* monoclinic ZrO2, N substituting for O next to N substituting for O, charge +3, spin 1/2, on the O site with 3 Zr at a mean 2.09 Å and the O site with 3 Zr at a mean 2.09 Å, about C1 symmetry, nucleus: Zr with 5 O at 2.01 to 2.13 Å and 2 N at 2.30 to 2.36 Å, 2.3 Å from the atom with the most spin: r2SCAN on HSE06 geometries (remark: the isotropic part lacks core polarization; in a test radical the isotropic part was over 25% off the all-electron value) ⁹¹Zr anisotropic hyperfine coupling constant b (A∥ = a + 2b) -11.0 MHz
* ordered Hf0.5Zr0.5O2 (space group Pc), W substituting for Hf next to F substituting for O, polar orthorhombic phase, Hf and Zr in alternate (001) planes, charge 0, spin 3/2, on the O site with 2 Hf and 1 Zr at a mean 2.11 Å, about C1 symmetry, nucleus: Zr with 7 O at 2.04 to 2.25 Å, 3.35 Å from the atom with the most spin: r2SCAN on HSE06 geometries (remark: hardly checked against measurements for such a metal; the isotropic part lacks core polarization; in a test radical the isotropic part was over 25% off the all-electron value) ⁹¹Zr anisotropic hyperfine coupling constant b (A∥ = a + 2b) 0.31 MHz